Simulation summary

HF2⁻-induced splitting of GeCl(OH)2-OGeH3 (GeO2 model cluster) at its Ge–O bond under aqueous conditions, extra explicit waters: 3, etchant: 1 M, mechanism: associative; B3LYP-D4/C-PCM (remark: this method missed its lab check); ΔG(lower → upper point) at T = 25 °C using the barrier-determining pair from ωB97M-V 28.3 kJ/mol
aqueous oxidation of the Si-Si bond of SiH(SiH3)2-SiH3 (a cluster model of silicon) by H2O2 with F⁻, nonconcerted oxidation, 3 additional explicit H₂O, 1 M preformed etchant complex; B3LYP-D4/C-PCM (remark: this method missed its lab check); ΔG(lower → upper point) at T = 25 °C using the barrier-determining pair from ωB97M-V 105.4 kJ/mol
Ta-O bond breaking by acid hydrolysis (H3O⁺, aqueous) in the TaO(OH)2-OTaO(OH)2 cluster model of Ta2O5, no further explicit waters, etchant at 1 mol/L, hydrolysis; B3LYP-D4/C-PCM (remark: this method missed its lab check; the metal has fewer neighbors than in many solids, so may react far more easily than its film; the metal may hold too few waters; with so few waters the separated reactants lie too high, so the etchant seems too reactive; ωB97M-V's barriers on metals are below measured ones; forms with a further bridge, which can be much lower, were left out); ΔG(lower → upper point) at T = 25 °C using the barrier-determining pair from ωB97M-V 48.7 kJ/mol
Si–C bond cleavage in SiF3-CH(SiH3)2 (SiC or SiCO cluster model) via acid hydrolysis with H3O⁺ in water, extra explicit waters: 3, etchant: 1 M, mechanism: associative; B3LYP-D4/C-PCM (remark: this method missed its lab check; probably too high, as the hydronium must stay beside the bond); ΔG(lower → upper point) at T = 25 °C using the barrier-determining pair from ωB97M-V 201.1 kJ/mol
cleavage of the Si–N bond in the silicon nitride model cluster Si(NHSiH3)3-NH2 by aqueous HF2⁻ in the presence of NH4⁺, associative reaction path, 1 M etchant as a preformed complex, 3 added explicit waters; B3LYP-D4/C-PCM (remark: this method missed its lab check; ωB97M-V's Si-N barriers are far below those from measured etch rates); ΔG(lower → upper point) at T = 25 °C using the barrier-determining pair from ωB97M-V 37.8 kJ/mol
Si(NH2)-NH + HF/H3O⁺ reaction (aq, Si–N cleavage, corner site of the Si4(NH)6 cage model of silicon nitride, other corners bearing H), reactants plus 3 explicit H2O, preformed etchant complex conc. 1 M, direct non-adduct route; B3LYP-D4/C-PCM (remark: this method missed its lab check; ωB97M-V's Si-N barriers are far below those from measured etch rates); ΔG(lower → upper point) at T = 25 °C using the barrier-determining pair from ωB97M-V 25.3 kJ/mol
Ge–Si bond oxidation in Ge(SiH3)(OH)2-SiH3 (SiGe cluster model) by aqueous Cl2, one-step oxidation, [etchant] = 1 M, 3 extra explicit H2O; B3LYP-D4/C-PCM (remark: this method missed its lab check; ωB97M-V's barriers for Ge and SiGe are far above those from measured etch rates); ΔG(lower → upper point) at T = 25 °C using the barrier-determining pair from ωB97M-V 59.4 kJ/mol
the aqueous cleavage of the Si-N bond of Si(NH2)2F-NHSiH3 (a cluster model of silicon nitride) by water, 2 further explicit waters, in pure water, associative path; B3LYP-D4/C-PCM (remark: this method missed its lab check; ωB97M-V's Si-N barriers are far below those from measured etch rates); ΔG(lower → upper point) at T = 25 °C using the barrier-determining pair from ωB97M-V 69.5 kJ/mol
aqueous Si-O bond rupture in the Si(NH2)3-OSiH3 cluster model of Si oxynitride with F⁻ as the etching species, extra explicit waters: 3, etchant: 1 M, mechanism: associative; B3LYP-D4/C-PCM (remark: this method missed its lab check); ΔG(lower → upper point) at T = 25 °C using the barrier-determining pair from ωB97M-V 82.4 kJ/mol
the aqueous cleavage of the Si-F bond of Si(OSiH3)2(OH)-F (a cluster model of fluorinated SiO2) by OH⁻, 3 further explicit waters, etchant at 1 mol/L, associative path; B3LYP-D4/C-PCM (remark: this method missed its lab check); ΔG(lower → upper point) at T = 25 °C using the barrier-determining pair from ωB97M-V 71.0 kJ/mol
Zn-O bond cleavage in Zn(OH)(H2O)2-OIn(OH)2(H2O) (a cluster model for In, Ga, Zn or Sn oxides such as IGZO or ITO) by aqueous H3PO4, 1 M etchant, 3 more waters treated explicitly, bond from the metal to the incoming group forms first; B3LYP-D4/C-PCM (remark: this method missed its lab check; the metal has fewer neighbors than in many solids, so may react far more easily than its film; the metal may hold too few waters; ωB97M-V's barriers on metals are below measured ones; forms with a further bridge, which can be much lower, were left out); ΔG(lower → upper point) at T = 25 °C using the barrier-determining pair from ωB97M-V 23.7 kJ/mol
In–Sb bond cleavage in InCl2(H2O)-SbH2 (a cluster model of InSb) by H3PO4 in aqueous solution, 1 M etchant, 3 more waters treated explicitly, bond from the metal to the incoming group forms first; B3LYP-D4/C-PCM (remark: this method missed its lab check; the metal has fewer neighbors than in many solids, so may react far more easily than its film; the metal may hold too few waters; ωB97M-V's barriers on metals are below measured ones); ΔG(lower → upper point) at T = 25 °C using the barrier-determining pair from ωB97M-V 100.7 kJ/mol
oxidative reaction of the HO2⁻ ion with the Ge–Ge linkage of GeH2F–GeH3 (a molecular model of germanium) in aqueous medium, multistep oxidation in 1 M etchant with 3 extra explicit solvent waters; B3LYP-D4/C-PCM (remark: this method missed its lab check; ωB97M-V's barriers for Ge and SiGe are far above those from measured etch rates); ΔG(lower → upper point) at T = 25 °C using the barrier-determining pair from ωB97M-V 69.4 kJ/mol
attack of HF on Si(OH)3-OHf(OH)3 (a cluster representing hafnium silicate) that breaks the Si–O bond in water, extra explicit waters: 3, etchant: 1 M, mechanism: associative; B3LYP-D4/C-PCM (remark: this method missed its lab check; the metal has fewer neighbors than in many solids, so may react far more easily than its film; the metal may hold too few waters; forms with a further bridge, which can be much lower, were left out); ΔG(lower → upper point) at T = 25 °C using the barrier-determining pair from ωB97M-V 78.2 kJ/mol
aqueous cleavage of the Si-N bond of Si(NHSiH3)3-NH2 (a cluster model of silicon nitride) by NH2OH (by its O), extra explicit waters: 3, etchant: 1 M, mechanism: associative; B3LYP-D4/C-PCM (remark: this method missed its lab check; ωB97M-V's Si-N barriers are far below those from measured etch rates); ΔG(lower → upper point) at T = 25 °C using the barrier-determining pair from ωB97M-V 73.7 kJ/mol